First-principles data

hydroxyl-covered monoclinic HfO2(001) with a bridging OH density of 7.6 × 10¹⁴ cm⁻², N atom (in C9H24HfN3; bonded to 2 C and Hf, and to Hf of the surface) of the adsorbed product of the step O-H* + Hf(NEtMe)4 → O-Hf(NEtMe)3* + HNEtMe, adsorbate coverage of 0.95 per nm² by r2SCAN ΔSCF on r2SCAN+rVV10 geometries (remark: not checked against measurements; the product may have lower forms) → N 1s core-level shift relative to N bonded to 2 C and one Hf in gas-phase Hf(NEtMe)4 -0.03 eV, initial-state N 1s binding energy shift with respect to N bound to 2 C and Hf in gaseous TEMAH 0.94 eV, contribution of final-state effects to the N 1s XPS shift relative to nitrogen bonded to 2 C and Hf in gaseous tetrakis(ethylmethylamido)hafnium -0.97 eV
adsorbate-free CoSi2(111) cut to expose an intact Si-Co-Si sandwich layer, N atom (in N2; bonded to N) of reacted N2O (split into N2 (on Co) and O (on Si)), adsorbate coverage of 0.91 per nm² by PBEsol ΔSCF on r2SCAN+rVV10 geometries (remark: not checked against measurements; other products may be lower) → shift in the nitrogen 1s binding energy with respect to nitrogen bonded to nitrogen in gaseous N2O, once the adsorbate-free surface's work function is added -4.68 eV
hydroxylated α-cristobalite SiO2(101) (single silanols, 4.9 OH/nm²), N atom (in C9H17HfN2; bonded to 2 C and Hf; accepting an H bond from O; one of 2 alike) of the adsorbed product of the step O-H* + HfCp(NMe2)3 → O-Hf(C5H5)(NMe2)2* + HNMe2, adsorbate coverage of 0.61 per nm² by HSE06 ΔSCF on r2SCAN+rVV10 geometries (remark: not checked against measurements; the product may have lower forms) → BE(N 1s) − BE(N 1s of N bound to 2 C and one Hf in gas-phase HfCp(NMe2)3) 0.60 eV
gallium mononitride (GaN), magnesium atom occupying a gallium lattice site paired with a boron atom occupying a gallium lattice site, charge -1, atom: N with 1 B at 1.59 Å, 2 Ga at 1.96 to 1.97 Å and 1 Mg at 2.09 Å, 1.6 Å from the defect by r2SCAN ΔSCF (remark: such values missed their lab check) → N 1s core-level shift (CLS) referenced to the ideal bulk crystal -0.76 eV, N 1s initial-state CLS vs. defect-free bulk -0.93 eV, core-hole screening component of the nitrogen 1s XPS chemical shift vs. the defect-free crystal 0.17 eV
clean (110) surface of RuAl, N atom (in C2H5N; bonded to 2 C, and to Al and Ru of the surface) of reacted Ta(NMe2)5 (split into C8H24N4Ta (on Al and Ru), C2H5N (on Al and Ru) and H (on Ru)), adsorbate coverage of 1.00 per nm² by RPBE ΔSCF on r2SCAN+rVV10 geometries (remark: not checked against measurements; other products may be lower) → N 1s CLS vs. the average over distinct N sites bonded to 2 C and Ta in gaseous pentakis(dimethylamido)tantalum(V), aligned to the vacuum level by adding the adsorbate-free slab's work function 0.64 eV
pristine Ru(0001), N atom (in C6H18N3Ti; bonded to 2 C and Ti, and to Ru of the surface; one of 2 alike) of the adsorbed product of the step Ti(NMe2)4 → Ti(NMe2)3* + NMe2*, adsorbate coverage of 0.99 per nm² by RPBE ΔSCF on r2SCAN+rVV10 geometries (remark: not checked against measurements; the product may have lower forms) → Fermi-referenced N 1s BE plus the adsorbate-free surface's work function, minus the 1s BE of nitrogen bonded to 2 C and Ti in gas-phase TDMAT 0.60 eV
SiO2/Si3N4, N atom (bonded to 3 Si at 1.68 to 1.76 Å; 3.8 Å from the defect's centre; 3.7 Å into the amorphous Si3N4 from the interface) at a Si dangling bond (backed by two N and one O) (charge -1; 0.2 Å into the amorphous Si3N4 from the interface) in a stack by HSE06 ΔSCF (remark: atoms' shifts narrowly missed their lab check; one small model of the interface) → N 1s core-level shift relative to the same atom in the defect-free structure -0.83 eV
clean (10-10) surface of AlN, N atom (bonded to 2 C and Si, and to Al of the surface) of intact adsorbed SiMe3(NMe2), adsorbate coverage of 1.08 per nm² by PBEsol ΔSCF on r2SCAN+rVV10 geometries (remark: not checked against measurements; at best metastable, as a reacted form is lower) → XPS chemical shift of N 1s with respect to N bonded to 2 C and one Si in gaseous (dimethylamino)trimethylsilane 0.98 eV